First-principles data

[r²SCAN+D3(BJ)-ATM] Na2PtS2 (space group Immm), (010)-oriented surface, 13.2 Å thick: CBM depth below vacuum = 4.21 eV
[WC] AgCl (space group R3m), (11-20)-oriented surface, 8.4 Å thick: CBM depth below vacuum = 4.80 eV; vs experiment: AgCl (Fm-3m): electron affinity 3 eV
[r2SCAN meta-GGA] CaHgO2 (space group R-3m), (11-20) surface, 7.1 Å film: CBM depth below vacuum = 2.29 eV
[HISS] K2SnBr4 (space group C2/m), (110) surface, 8.1 Å film: CBM depth below vacuum = 2.48 eV